Simulation summary

CdAs (Pbca) was studied in PBE+D4 (remark: doubtful: the gap is so narrow that the bands may be crossed or inverted), where its calculated smallest direct gap equals 0.403 eV.
Within DFT (PBE), the (1 1 0) facet of 3C-SiC (F-43m) (H-terminated 9.2 Å slab) is found to have an ionization energy of 5.10 eV.
MgZnGeS<sub>4</sub> (Imma) was studied in mBJ, where its harmonic average of the effective mass of holes over crystal directions equals 1.425 m0.
The (1 1 0) facet of AgCuAl<sub>2</sub> (P4mm) (8.0 Å slab) was studied in DFT (LDA), where its surface energy per unit area equals 1.26 J m-2.
The (11-20) facet of InGaS<sub>3</sub> (R3c) (6.4 Å slab) was studied in DFT (PBEsol), where its CBM depth below vacuum equals 4.99 eV.
Within DFT (LDA), SnSi<sub>3</sub>Ge<sub>4</sub> (Amm2) is found to have a formation energy per atom of 0.06 eV/atom.
alpha-quartz SiO<sub>2</sub> was studied in DFT (PBEsol) (remark: doubtful: it includes the strain energy of another functional's geometry), where its formation energy per atom equals -2.77 eV/atom. As measured, it has a formation enthalpy of -910.9 kJ/mol (low quartz (α-quartz), 298 K).
BeSnP<sub>2</sub> (I-42d) was studied in r²SCAN+D3(BJ), where its formation energy per atom equals -0.29 eV/atom.